{"compound": "AuYO2", "space_group": "#194", "system": "V_O^{×}, vs. pure elements, 32 atoms/cell", "method": "SevenNet-0+D3(BJ) (machine-learned potential)", "formation energy [eV]": 4.0}
{"compound": "Ge3Sb2Se3Te3", "space_group": "P1", "system": "neutral Ge vacancy (site 2 of 3), 33-atom cell, from the pure elements", "method": "rVV10", "formation energy [eV]": 1.4}
{"compound": "Zr2RhNiCu2In2", "space_group": "P-4m2", "system": "neutral Ni-on-Cu antisite (site 1 of 2), 32-atom cell, from the pure elements", "method": "HSE", "remark": "doubtful: it includes the strain energy of another functional's geometry", "formation energy [eV]": -0.3}
{"compound": "YSc2Hf3N6", "space_group": "C2/m", "system": "neutral Hf vacancy (site 2 of 2), 36-atom cell, from the pure elements", "method": "HSE", "remark": "doubtful: it includes the strain energy of another functional's geometry", "formation energy [eV]": 3.4}
{"compound": "MoO2Cl2", "space_group": "#9", "system": "V_Cl^{×} (site 2 of 2), vs. pure elements, 30 atoms/cell", "method": "rVV10", "formation energy [eV]": 1.9}
{"compound": "Cu3K2CsSb2", "space_group": "#166", "system": "K_Cs^{×}, vs. pure elements, 32 atoms/cell", "method": "optB88-vdW", "remark": "doubtful: it includes the strain energy of another functional's geometry", "formation energy [eV]": 0.2}
{"compound": "In8PAs6Sb", "space_group": "#25", "system": "F_i^{×}, vs. pure elements, 32 atoms/cell", "method": "HSE", "remark": "doubtful: it includes the strain energy of another functional's geometry", "formation energy [eV]": -1.7}
{"compound": "Pb6SeTe5", "space_group": "#47", "system": "V_Pb^{×} (site 1 of 4), vs. pure elements, 24 atoms/cell", "method": "GGA-PBEsol", "formation energy [eV]": 2.1}